Simulation summary

formula; space group; case; theory; result
NbSe4W; -; two-dimensional (2D) nanosheet; PBE; density of states within about 0.2 eV of the Fermi level 0.567 states/eV per atom
rhombohedral C4Ti2WZr; #166; (0001) in-plane biaxial strain of -1.5%; PBEsol; strain normal to the (0001) plane 1.011 %
hexagonal CoSi; #194; -; SevenNet-l3i5 (machine-learned potential); energy relative to the P213 structure 690.0 meV/atom
MoNbS4; -; two-dimensional (2D) nanosheet; PBEsol; density of states within about 0.2 eV of the Fermi level 0.484 states/eV per atom